Calculated properties

According to r2SCANh, TlAgZn14S16 in Imm2 has an enthalpy of formation of -0.91 eV per atom.

At the r2SCAN+rVV10 level, AgMg₂ZnGaTe₅ in C222₁ shows an enthalpy of formation of -0.62 eV per atom.

At the HSE06+D3 level, Bi3B5O12 in Pnma shows an enthalpy of formation of -2.08 eV per atom.

At the r2SCAN+rVV10 level, Cd₂SiAs₂Br₂ in I4̄2d shows an enthalpy of formation of -0.48 eV per atom.

At the DFT (r2SCAN) level, Sc₃V₆C₈ in P3̄1m shows an enthalpy of formation of -0.67 eV per atom.

At the r2SCAN+rVV10 level, SnS (stannous sulfide) in P2₁3 (no spin) shows an enthalpy of formation of -0.47 eV per atom. In the lab, SnS (Pnma) shows a formation enthalpy of -100 kJ/mol (298 K).

According to DFT (r2SCAN), In2P3N7 in P-421m has an enthalpy of formation of -0.41 eV per atom.

At the DFT (r2SCAN) level, GeSi in P3̄m1 shows an enthalpy of formation of 0.03 eV per atom.

At the DFT (r2SCAN) level, CsCo₈Ni₁₂N₄ in P4/mmm shows an enthalpy of formation of 0.08 eV per atom.

At the DFT (r2SCAN) level, KCa₆Bi₂SeCl₅ in I4mm shows an enthalpy of formation of -1.98 eV per atom.

According to hybrid DFT (HSE06), SrCu₆HgIn₆O₁₄ in R3̄ has an enthalpy of formation of -1.27 eV per atom.

According to DFT (r2SCAN), Zn₃Rh₂GeO₈ in C2/m has an enthalpy of formation of -1.45 eV per atom.

According to DFT (r2SCAN), Ag₂CdSiS₄ in Pc has an enthalpy of formation of -0.58 eV per atom.

According to r2SCAN+rVV10, CsBa3O(N3)2F3 in C2/m has an enthalpy of formation of -1.90 eV per atom.

According to DFT (r2SCAN), Y₂O₃ (yttrium(III) oxide) in Pbcn has an enthalpy of formation of -3.81 eV per atom. In the lab, Y2O3 (Ia-3) shows a formation enthalpy of -1906.7 kJ/mol.

According to DFT (r2SCAN), Yb₃LuNiCu₃Sn₄ in Pmc2₁ has an enthalpy of formation of -0.57 eV per atom.

According to DFT (r2SCAN), NaBa₃SrSiS₄ in I4̄ has an enthalpy of formation of -1.92 eV per atom.

According to r2SCAN+rVV10, CaHgF₄ in P4/mmm has an enthalpy of formation of -2.97 eV per atom.

At the r2SCAN+rVV10 level, BiZn₇O₃F₁₃ in P2₁ shows an enthalpy of formation of -2.33 eV per atom.

According to DFT (r2SCAN), Ni₂GeSi in P2₁/c has an enthalpy of formation of -0.37 eV per atom.

At the DFT (PBEsol) level, MgAl₂Si₁₀O₂₄ in P1 shows an enthalpy of formation of -2.81 eV per atom.

According to DFT-LDA, orthorhombic magnesium silicon nitride in Pna2₁ has an enthalpy of formation of -1.49 eV per atom.

According to hybrid DFT (HSE06), AgZn2InS4 in Pc has an enthalpy of formation of -0.76 eV per atom.

According to DFT (r2SCAN), CuSc₃O₆ in Ia3̄ has an enthalpy of formation of -2.97 eV per atom.

At the r2SCAN+rVV10 level, KBa₄Sr₃Bi₃Te₃ in P2₁/m shows an enthalpy of formation of -1.44 eV per atom.

According to DFT (r2SCAN), TlSr2OsMo2O12 in C2/c has an enthalpy of formation of -2.17 eV per atom.

According to DFT (r2SCAN), Lu₁₅AgBi₁₆O₄₈ in P1 has an enthalpy of formation of -2.41 eV per atom.

According to r2SCAN+U, KCu₃Ni₃In(P₂O₇)₄ in P2 has an enthalpy of formation of -2.09 eV per atom.

At the hybrid DFT (HSE06) level, Li2NH in Pnma shows an enthalpy of formation of -0.51 eV per atom. Experimentally, Li2NH (cubic) has a formation enthalpy of -221 kJ/mol (298 K).

According to DFT (r2SCAN), CuV4S8 in F-43m (no spin) has an enthalpy of formation of -0.94 eV per atom.

According to HSE06+D3, Cu₂HfCl₆ in R3̄ has an enthalpy of formation of -1.41 eV per atom.

At the r2SCAN+rVV10 level, Zn₄Sb₂Te₃ in I4₁/amd shows an enthalpy of formation of -0.36 eV per atom.